Calculated properties

Within rev-vdW-DF2, hexagonal WMoSe₂Te₂ (space group No. 187) (+1% biaxial (0001) strain at constant perpendicular cell length) is found to have a calculated E_g^dir of 0.687 eV.